First-principles data

thermal Rh ALD on Rh(111) (Rh(COD)Cp/purge/HI/purge/H₂/purge) (doses: 10 Pa for 2 s then 100 Pa for 10 s then 100 Pa for 10 s, with 5 s purges, cod: 1,5-cyclooctadiene) was studied in a mean-field microkinetic model on r2SCAN+rVV10//rev-vdW-DF2 (worse than guessing on published processes) (remark: this model missed its lab check; the model has no sink for the precursor's carbon, so any that stays limits growth; the slab's lower magnetic state isn't used; self-limited growth; the cycles swing, perhaps falsely, and their mean is taken), where its net Rh gain per ALD cycle at a substrate temperature of 200 °C equals 0.15 atoms/nm².